{"compound": "intermetallic FeCo3", "space_group": "Pm-3m", "method": "DFT-PBEsol", "net magnetic moment μ [μB/atom]": 1.79}
{"compound": "silver selenide (AgSe)", "space_group": "F-43m", "method": "DFT-PBE", "density of states within about 0.2 eV of the Fermi energy [states/eV per atom]": 0.940, "average Fermi velocity [10⁵ m/s]": 4.810}
{"compound": "diopside (CaMgSi2O6)", "space_group": "C2/c", "system": "-0.75% [010] uniaxial strain", "method": "DFT-PBE", "calculated smallest valence-to-conduction band gap at the same k-point [eV]": 5.022}
{"compound": "intermetallic NaZn3Al", "space_group": "P6/mmm", "method": "PET-MAD-S 1.6 (machine-learned potential)", "mean atomic volume [Å3/atom]": 17.3}